Simulation summary

Formula & Case & Method & Remark & Lowest principal static permittivity & Middle principal static permittivity & Highest principal static permittivity \\
\hline
TiO2:Al (rutile, 2 Al_Ti + 1 V_O in 16 f.u.) & lowest arrangement found, (001) film at -2% biaxial strain, space group Fmm2, the ideal rutile cell's axes a ≤ b, single domain at 0 K and fixed strain & r²SCAN+rVV10 with PBEsol's Born charges and ε∞ & this method missed its lab check; the rutile cell can't hold a distortion that may lower it; functionals disagree over twofold along one direction; functionals disagree on whether it's polar; the cell is polar, so this may be a frozen ferroelectric's response; undoped rutile TiO2 comes out much too soft & 57.5 & 78.9 & 336 \\
perovskite phase of KTaO3 & (001) film at +2% biaxial strain, space group Amm2, pseudocubic axes a ≤ b, single domain at 0 K and fixed strain & DFT-PBEsol & the same calculation in r2SCAN+rVV10 missed its lab check; the cell is polar, so this may be a frozen ferroelectric's response; the soft mode is very sensitive to the pseudopotentials & 32.2 & 45.0 & 52.2 \\
perovskite phase of SrTiO3 & film with -0.5% equibiaxial strain in the (001) plane, I4/mcm symmetry, axes apc ≤ bpc, monodomain, cell fully clamped, 0 K & DFT (LDA) & the same calculation in r2SCAN+rVV10 missed its lab check; a very soft mode makes the permittivity uncertain normal to the film; functionals disagree over twofold along one direction; functionals disagree on whether it's polar; omits the quantum motion that keeps real SrTiO3 non-polar & 425 & 425 & 940 \\
anatase TiO2 co-doped with 1 Er substituting for Ti and 1 interstitial H per 8 formula units & stress-free P1 cell, most stable atomic arrangement found, axes from the ideal anatase lattice (a ≤ b), evaluated for a single domain at 0 K with strain clamped & DFT-PBEsol & the same calculation in r2SCAN+rVV10 missed its lab check; functionals disagree over twofold along one direction; functionals disagree on whether it's polar; the cell is polar, so this may be a frozen ferroelectric's response & 24.4 & 47.6 & 115 \\
perovskite CaTiO3 with 4 Hf for Ti in 8 formula units & one quasi-random cell, stress-free, space group P1, pseudocubic axes a ≤ b ≤ c, single domain at 0 K and fixed strain & DFT-PBEsol & the same calculation in r2SCAN+rVV10 missed its lab check; the cell is polar, so this may be a frozen ferroelectric's response; r2SCAN+rVV10 overestimates undoped CaTiO3's permittivity & 37.8 & 42.3 & 60.7 \\
rutile TiO2 supercell (8 formula units) with 1 Y substituting for Ti and 1 F for O & stress-free monoclinic cell (Cm), most stable ordering examined, axes of the rutile prototype with a ≤ b, constant-strain values for one domain at 0 K & r²SCAN+rVV10 with PBEsol's Born charges and ε∞ & this method missed its lab check; undoped rutile TiO2 comes out much too soft & 32.1 & 62.6 & 101 \\
rutile TiO2 with 5 Ti replaced by Hf in a supercell of 8 formula units & one quasi-random cell, stress-free, space group Imm2, the ideal rutile cell's axes a ≤ b, single domain at 0 K and fixed strain & r²SCAN+rVV10 with PBEsol's Born charges and ε∞ & this method missed its lab check; the cell is polar, so this may be a frozen ferroelectric's response; undoped rutile TiO2 comes out much too soft & 29.1 & 49.2 & 49.2 \\
TiO2 (anatase) & +1% biaxially strained (112) film, C2/c structure, axes as in the parent anatase cell, a ≤ b, single-domain fixed-strain response at 0 K & r²SCAN+rVV10 with PBEsol's Born charges and ε∞ & this method missed its lab check & 28.2 & 59.2 & 63.0 \\
perovskite SrTiO3 with 2 Nd for Sr and 1 Sr vacancy in 4 formula units & lowest arrangement found, stress-free, space group Cm, pseudocubic axes a ≤ b ≤ c, single domain at 0 K and fixed strain & DFT (LDA) & the same calculation in r2SCAN+rVV10 missed its lab check; functionals disagree over twofold along one direction; the cell is polar, so this may be a frozen ferroelectric's response; omits the quantum motion that keeps real SrTiO3 non-polar & 78.8 & 132 & 158 \\
Ba-substituted perovskite SrHfO3 (2 Ba on Sr sites per 8 formula units) & single quasirandom supercell, lattice fixed at its zero-stress parameters, P21/m phase, a ≤ b ≤ c in pseudocubic notation, single-domain state at 0 K & r²SCAN+rVV10 with PBEsol's Born charges and ε∞ & this method missed its lab check & 26.6 & 30.9 & 33.8 \\
perovskite SrTiO3 with 4 Ba for Sr in 8 formula units & one quasi-random cell, (001) film at +3% biaxial strain, space group Ama2, pseudocubic axes a ≤ b, single domain at 0 K and fixed strain & DFT-PBEsol & the same calculation in r2SCAN+rVV10 missed its lab check; for one orientation of the dopants; the cell is polar, so this may be a frozen ferroelectric's response; omits the quantum motion that keeps real SrTiO3 non-polar & 24.7 & 49.9 & 69.5 \\
rutile TiO2 with 3 Ti replaced by Zr in a supercell of 8 formula units & 1 SQS, zero stress, SG Cm, ideal rutile axes a ≤ b, single domain, 0 K, const. strain & DFT (LDA) & the same calculation in r2SCAN+rVV10 missed its lab check; the cell is polar, so this may be a frozen ferroelectric's response; undoped rutile TiO2 comes out much too soft & 58.8 & 88.2 & 338 \\
perovskite SrHfO3 supercell of 8 formula units with 2 Hf replaced by Nb and 1 Sr removed & most stable configuration found, fully relaxed, P1 symmetry, pseudocubic a ≤ b ≤ c, clamped single-domain values at 0 K & DFT-PBEsol & the same calculation in r2SCAN+rVV10 missed its lab check; the cell is polar, so this may be a frozen ferroelectric's response & 38.8 & 45.8 & 51.9 \\
coherent rutile TiO2/GeO2 multilayer with periodic (100) stacking & alternating 1 and 3 cation planes, relaxed to zero stress, space group P2/m, ideal rutile axes, single-domain response at constant strain and 0 K & r²SCAN+rVV10 with PBEsol's Born charges and ε∞ & this method missed its lab check; undoped rutile TiO2 comes out much too soft & 17.6 & 21.3 & 52.1 \\
perovskite SrHfO3 supercell of 8 formula units with 1 Hf replaced by Sr and 1 O removed & most stable configuration found, fully relaxed, P1 symmetry, pseudocubic a ≤ b ≤ c, clamped single-domain values at 0 K & r²SCAN+rVV10 with PBEsol's Born charges and ε∞ & this method missed its lab check & 24.4 & 28.7 & 29.4 \\
perovskite AgNbO3 & stress-free, space group P21/c, pseudocubic axes a ≤ b ≤ c, single domain at 0 K and fixed strain & DFT-PBEsol & the same calculation in r2SCAN+rVV10 missed its lab check & 33.5 & 62.5 & 86.6 \\
rutile TiO2 supercell (8 formula units) with 1 Mg substituting for Ti and 2 F for O & lowest arrangement found, stress-free, space group C2/m, the ideal rutile cell's axes a ≤ b, single domain at 0 K and fixed strain & DFT-PBEsol & the same calculation in r2SCAN+rVV10 missed its lab check; a very soft mode makes the permittivity uncertain along one axis; functionals disagree over twofold along one direction; undoped rutile TiO2 comes out much too soft & 46.4 & 127 & 493 \\
perovskite CaTiO3 with 2 Y for Ca and 2 Al for Ti in 8 formula units & one quasi-random cell, stress-free, space group P1, pseudocubic axes a ≤ b ≤ c, single domain at 0 K and fixed strain & DFT-PBEsol & the same calculation in r2SCAN+rVV10 missed its lab check; the perovskite cell's tilts and polarity may come from its cation order; the cell is polar, so this may be a frozen ferroelectric's response; r2SCAN+rVV10 overestimates undoped CaTiO3's permittivity & 62.7 & 67.9 & 83.0 \\
rutile TiO2 with 4 Te for Ti in 8 formula units & one quasi-random cell, stress-free, space group P1, the ideal rutile cell's axes a ≤ b, single domain at 0 K and fixed strain & DFT-PBEsol & the same calculation in r2SCAN+rVV10 missed its lab check; functionals give different forms of the rutile cell; the cell is polar, so this may be a frozen ferroelectric's response; undoped rutile TiO2 comes out much too soft & 21.4 & 38.1 & 51.8 \\
TiO2:Mg (rutile, 1 Mg_Ti + 1 V_O in 8 f.u.) & monodomain (001) epilayer, 0% biaxial strain, most stable arrangement identified, sp. gr. Cm, ideal rutile crystal axes a ≤ b, constant-strain conditions at 0 K & DFT-PBEsol & the same calculation in r2SCAN+rVV10 missed its lab check; the cell is polar, so this may be a frozen ferroelectric's response; undoped rutile TiO2 comes out much too soft & 71.7 & 98.2 & 142 \\
perovskite SrHfO3 supercell of 8 formula units with 2 Hf replaced by Ga and 1 O removed & lowest arrangement found, stress-free, space group Amm2, pseudocubic axes a ≤ b ≤ c, single domain at 0 K and fixed strain & r²SCAN+rVV10 with PBEsol's Born charges and ε∞ & this method missed its lab check & 21.0 & 27.7 & 30.6 \\
zinc-doped TiO2 anatase (2 Zn in place of titanium and 2 vacant oxygen sites in 8 formula units) & stress-free P21 cell, most stable atomic arrangement found, axes from the ideal anatase lattice (a ≤ b), evaluated for a single domain at 0 K with strain clamped & DFT-PBEsol & the same calculation in r2SCAN+rVV10 missed its lab check; the anatase cell is probably only metastable; the anatase cell is partly reconstructed & 15.3 & 20.7 & 25.9 \\
Ruddlesden-Popper phase Sr3Zr2O7 & (001) film at +2% biaxial strain, space group Cmc21, the ideal Ruddlesden-Popper cell's axes a ≤ b, single domain at 0 K and fixed strain & DFT (LDA) & not checked against measurements & 16.9 & 30.3 & 42.5 \\
SrTiO3-based perovskite alloy with 1 La on the Sr sublattice and 1 Al on the Ti sublattice per 4 formula units & single-domain (001) film at 0 K, biaxial strain of 0%, lowest-energy atomic arrangement found, space group P1, pseudocubic basis with a ≤ b, constant-strain values & DFT (LDA) & the same calculation in r2SCAN+rVV10 missed its lab check; for one orientation of the dopants; the cell is polar, so this may be a frozen ferroelectric's response; omits the quantum motion that keeps real SrTiO3 non-polar & 53.5 & 87.9 & 149 \\